DFT results

SG4 run on IrIn₃ (Pnma, orthorhombic) (remark: doubtful: it includes the strain energy of another functional's geometry) finished: E_f = -0.19 eV per atom
PET-OMat-S (machine-learned potential) run on Y₄SnSbSe₂ (P2/m, monoclinic) finished: E_f = -1.38 eV per atom
r2SCAN+rVV10 run on YSc₂Pd₄Zn (R3̄m, rhombohedral), Li_Zn, 1/4 substitution finished: substitutional energy = 0.30 eV
HSE06 run on ScIr₂In (P4/mmm, tetragonal), neutral V_In, supercell size: 32 atoms finished: near-Fermi-level density of states (DOS, window half-width ≈ 0.4 eV) = 0.291 states/eV per atom